Calculated properties

According to HSE06 (partly with r2SCAN force constants) + T-matrix and Boltzmann transport, Pt incorporated on the C sublattice (PtC) in 4H-SiC (1×10²⁰ cm⁻³ neutral defects on carbon k sites in 4H, averaged over crystal directions) (remark: the same calculation in r2SCAN missed its lab check; from a small supercell, whose images affect the defect strongly) has a LTC at room temperature with the defect modelled solely by its mass difference ΔM of 135 W/(m·K) and a lattice thermal conductivity κL at room temperature including only the force-constant perturbation of the defect of 233 W/(m·K).